PBEsol+SOC gives the (110) surface of Hf3Mn2Ag in P4/mmm (4.4 Å film) a magnetic moment per atom of 0.44 μB/atom.
sX-LDA predicts that a (001) slab of Rb₂MoO₂S₂ in C2/c (slab thickness = 4.2 Å) has a computed bandgap of 3.18 eV.
r²SCAN predicts that a (001) slab of ZrIr in Cmcm (slab thickness = 6.5 Å) has a vacuum work function of 4.25 eV.
GGA-PBEsol predicts that the (110) surface of LaCoPdP2 in P4/nmm (8.2 Å film) has a mean density of states in a window of roughly ±0.2 eV centred on E_F of 0.646 states/eV per atom.
GGA-PBEsol predicts that FrCsH2O2 in Cm has a computed bandgap of 3.39 eV.
GGA-PBEsol predicts that a neutral palladium vacancy defect (site 3 of 4) in BaPd₈P₂ in C2/m (33-atom supercell) has a mean density of states in a window of roughly ±0.4 eV centred on E_F of 0.429 states/eV per atom.
r²SCAN gives a (112̄0) slab of Mo₂CoNi₂Si₄ in P3̄m1 (slab thickness = 3.8 Å) a mean density of states in a window of roughly ±0.2 eV centred on E_F of 0.767 states/eV per atom.
OFR2 predicts that a substitutional gallium impurity at the aluminum site in LaYPd₄Al₂ in P6̄m2 (1 in every 8 substituted) has a mean density of states in a window of roughly ±0.4 eV centred on E_F of 0.547 states/eV per atom.
BEEF-vdW gives a (110) slab of ordered Mg₀.₅Zn₀.₅Sc in Fm3̄m (slab thickness = 9.7 Å) a surface energy per unit area of 1.12 J/m^2.
HSE06+D3 predicts that a 2D sheet of GaAlSeS in P3̄m1 (2L) has an ionization energy of 6.73 eV.
GGA-PBEsol predicts that Fe2MoMn in Immm has a mean density of states in a window of roughly ±0.4 eV centred on E_F of 0.852 states/eV per atom, a spin polarisation of the electronic states near the Fermi level of 40.10 %, a Hill-averaged shear modulus G_H of 94.94 GPa, a Young's modulus (Voigt–Reuss–Hill average) of 253.2 GPa, a maximum atom-resolved spin moment of 2.596 μ_B and a Voigt-Reuss-Hill Poisson ratio ν_VRH of 0.333.
MACE-MPA-0 (machine-learned potential) predicts that YLuO₃ in R3̄ has a single-crystal elastic constant C44 of 72.55 GPa, a Voigt-Reuss-Hill Poisson ratio ν_VRH of 0.296, a polycrystalline longitudinal elastic wave velocity v_l of 5.727 km/s, a transverse sound velocity v_t of the polycrystalline aggregate of 3.083 km/s and a Debye characteristic temperature from elastic data of 422.6 K.
HSE gives a neutral osmium antisite on the yttrium site in YOs₃B₂ in P6/mmm (36-atom cell, μ_i = μ_i(pure element)) (remark: doubtful: it includes the strain energy of another functional's geometry) a ΔE_f of 3.10 eV.
GGA-PBEsol gives a neutral calcium vacancy defect in CaMgLaAg in P4mm (32-atom cell, μ_i = μ_i(pure element)) a ΔE_f of 1.39 eV.
GGA-PBEsol predicts that FrNa₂Cu₃P₂ in R3̄m has a formation energy per atom of -0.28 eV atom⁻¹.
WC gives a neutral Mg vacancy (site 3 of 3) in Mg6VZnO8 in P4/mmm (32-atom cell) (remark: doubtful) a computed widest band gap in the vicinity of the Fermi level of 0.729 eV.